DFT results

Within r2SCAN, AgInAu₂Sn₂ (R3m, #160) is found to have a cell length a of 4.616 Å, a unit-cell edge length c of 22.69 Å, a mass density of 10.16 g/cc and an average distance from each atom to its closest neighbor of 2.793 Å.
Within HSE06, ordered AlAs₀.₂Sb₀.₈ (R3m, #160) (at 6 GPa) is found to have a cell length a of 4.173 Å, a unit-cell edge length c of 51.22 Å, a mass density of 4.496 g/cc, an average distance from each atom to its closest neighbor of 2.534 Å, a minimum distance from As to its nearest neighbors of 2.411 Å and a longest As–neighbour distance in the first coordination sphere of 2.498 Å.
Within r2SCAN, Hf2TaNbN4 (P3m1) is found to have a cell length a of 3.048 Å, a unit-cell edge length c of 11.02 Å, a mass density of 12.86 g/cc and an average distance from each atom to its closest neighbor of 2.213 Å.
Within r2SCAN, LiAgS (Cmme) is found to have a cell length a of 5.963 Å, a cell parameter along the b axis of 6.315 Å, a unit-cell edge length c of 6.065 Å, a mass density of 4.271 g/cc, an average distance from each atom to its closest neighbor of 2.418 Å and an avg. distance from Ag to its 2 NNs of 2.396 Å.
Within r2SCAN, Pb3SnSe3Te (R3m) (-3% biaxial strain in the (0001) plane) is found to have a cell length a of 4.270 Å.
ordered In₀.₇₅Ga₀.₂₅Se₀.₇₅S₀.₂₅ (Cm, #8) was studied in r2SCAN+D3(BJ), where its cell length a equals 16.73 Å, its cell parameter along the b axis equals 3.911 Å, its unit-cell edge length c equals 6.787 Å, its mass density equals 5.152 g/cc, its average distance from each atom to its closest neighbor equals 2.528 Å and its conventional-cell β equals 97.30 °.
ordered Cd₀.₃₇₅Hg₀.₂₅Zn₀.₃₇₅S (P3m1, #156) (-3% biaxial strain in the (0001) plane) was studied in HSE06, where its cell length a equals 3.915 Å, its unit-cell edge length c equals 27.24 Å, its mass density equals 5.469 g/cc, its average distance from each atom to its closest neighbor equals 2.424 Å, its minimum distance from Cd to its nearest neighbors equals 2.493 Å and its longest Cd–neighbour distance in the first coordination sphere equals 2.523 Å.
ordered In₀.₈Ga₀.₂As₀.₆Sb₀.₄ (R3m, #160) was studied in r2SCAN, where its cell length a equals 4.391 Å, its unit-cell edge length c equals 53.95 Å, its mass density equals 5.516 g/cc, its average distance from each atom to its closest neighbor equals 2.654 Å, its minimum distance from As to its nearest neighbors equals 2.622 Å and its longest As–neighbour distance in the first coordination sphere equals 2.675 Å.
Within r2SCAN, B₄PAs₂Sb (Pmm2, #25) is found to have a cell length a of 3.416 Å, a cell parameter along the b axis of 3.419 Å, a unit-cell edge length c of 9.723 Å, a mass density of 5.058 g/cc, an average distance from each atom to its closest neighbor of 2.071 Å and a minimum distance from P to its nearest neighbors of 2.013 Å.
In₃Se₂S₂ (C2/m, #12) (-3% biaxial strain in the (001) plane) was studied in r2SCAN, where its cell length a equals 12.53 Å, its cell parameter along the b axis equals 3.769 Å, its unit-cell edge length c equals 6.924 Å, its mass density equals 5.816 g/cc, its average distance from each atom to its closest neighbor equals 2.676 Å and its minimum distance from In to its nearest neighbors equals 2.675 Å.
Within r2SCAN, ordered Ga₀.₅Al₁.₅PBi (R3m, #160) (-0.75% biaxial strain in the (0001) plane) is found to have a cell length a of 4.147 Å, a unit-cell edge length c of 41.31 Å, a mass density of 5.106 g/cc, an average distance from each atom to its closest neighbor of 2.486 Å, a minimum distance from Ga to its nearest neighbors of 2.484 Å and a longest Ga–neighbour distance in the first coordination sphere of 2.732 Å.
Within r2SCAN, Zr₂NbCo₂ (Immm, #71) (+3.6% biaxial strain in the (001) plane) is found to have a cell length a of 3.942 Å, a cell parameter along the b axis of 5.535 Å, a unit-cell edge length c of 8.016 Å, a mass density of 7.467 g/cc, an average distance from each atom to its closest neighbor of 2.600 Å and a minimum distance from Co to its nearest neighbors of 2.454 Å.
Within r2SCAN, FeNi₂Te₄ (C2/m, #12) (+1% biaxial strain in the (001) plane) is found to have a cell length a of 12.61 Å, a cell parameter along the b axis of 3.937 Å, a unit-cell edge length c of 6.609 Å, a mass density of 8.024 g/cc, an average distance from each atom to its closest neighbor of 2.567 Å and a minimum distance from Fe to its nearest neighbors of 2.591 Å.
Within PBEsol, Cs₂SCl₆ (Fm-3m, #225) is found to have a cell length a of 10.16 Å, a mass density of 3.235 g/cc and an average distance from each atom to its closest neighbor of 2.602 Å.
TiV₂SnS₈ (P2/m, #10) was studied in r2SCAN+D3(BJ), where its cell length a equals 6.024 Å, its cell parameter along the b axis equals 3.402 Å, its unit-cell edge length c equals 11.36 Å, its mass density equals 3.744 g/cc, its average distance from each atom to its closest neighbor equals 2.406 Å and its conventional-cell β equals 90.37 °.
Within r2SCAN, YPtP (P-6m2) is found to have a cell length a of 4.101 Å, a unit-cell edge length c of 3.918 Å, a mass density of 9.164 g/cc and an average distance from each atom to its closest neighbor of 2.603 Å.
Within r2SCAN, Rb₂AuCuSe₂ (C2/m, #12) (+1% uniaxial strain along [100]) is found to have a cell length a of 15.44 Å, a cell parameter along the b axis of 5.107 Å, a unit-cell edge length c of 5.250 Å, a mass density of 4.731 g/cc, an average distance from each atom to its closest neighbor of 2.721 Å and a minimum distance from Au to its nearest neighbors of 2.467 Å.
3R-MoTe₂ (R3m, #160) (+3% biaxial strain in the (0001) plane) was studied in r2SCAN+rVV10, where its cell length a equals 3.657 Å, its unit-cell edge length c equals 20.90 Å, its mass density equals 7.228 g/cc, its average distance from each atom to its closest neighbor equals 2.747 Å, its minimum distance from Mo to its nearest neighbors equals 2.746 Å and its longest Mo–neighbour distance in the first coordination sphere equals 2.748 Å. Measurements on unstrained MoTe2 (hexagonal, P63/mmc) find a density of 7.7 g/cm³ (298 K).
B4 MgSe was studied in r2SCAN, where its cell length a equals 4.222 Å, its unit-cell edge length c equals 6.813 Å, its mass density equals 3.261 g/cc, its average distance from each atom to its closest neighbor equals 2.574 Å, its minimum distance from Mg to its nearest neighbors equals 2.574 Å and its longest Mg–neighbour distance in the first coordination sphere equals 2.581 Å. Experiment gives it a = 4.145, c = 6.723 Å (hexagonal). Experiment gives MgSe (rock salt, Fm-3m) a density of 4.2 g/cm³.
NbCuIn₂ (P4/mmm, #123) was studied in r2SCAN, where its cell length a equals 4.236 Å, its unit-cell edge length c equals 4.009 Å, its mass density equals 8.912 g/cc and its average distance from each atom to its closest neighbor equals 2.916 Å.
NiAs-type TiAs (P6₃/mmc, #194) (at 8 GPa) was studied in r2SCAN, where its cell length a equals 3.586 Å, its unit-cell edge length c equals 5.976 Å, its mass density equals 6.128 g/cc, its average distance from each atom to its closest neighbor equals 2.553 Å, its minimum distance from As to its nearest neighbors equals 2.553 Å and its longest As–neighbour distance in the first coordination sphere equals 2.553 Å. Experimentally, TiAs (β, NiAs type, P63/mmc) at ambient pressure has a = 3.64, c = 6.15 Å.
Ge₅Si₂C (P3m1, #156) (+1.5% uniaxial strain along [11-20]) was studied in r2SCAN, where its cell length a equals 3.792 Å, its unit-cell edge length c equals 12.40 Å, its mass density equals 4.594 g/cc, its average distance from each atom to its closest neighbor equals 2.230 Å, its minimum distance from Ge to its nearest neighbors equals 2.247 Å and its longest Ge–neighbour distance in the first coordination sphere equals 2.464 Å.
MgPt₂Si₂ (C2/m, #12) was studied in r2SCAN, where its cell length a equals 5.489 Å, its cell parameter along the b axis equals 6.850 Å, its unit-cell edge length c equals 4.811 Å, its mass density equals 9.487 g/cc, its average distance from each atom to its closest neighbor equals 2.501 Å and its conventional-cell β equals 114.4 °.
InAl₂NP₂ (Imm2, #44) (at 2 GPa) was studied in r2SCAN, where its cell length a equals 3.745 Å, its cell parameter along the b axis equals 11.00 Å, its unit-cell edge length c equals 5.222 Å, its mass density equals 3.779 g/cc, its average distance from each atom to its closest neighbor equals 2.086 Å and its minimum distance from In to its nearest neighbors equals 2.244 Å.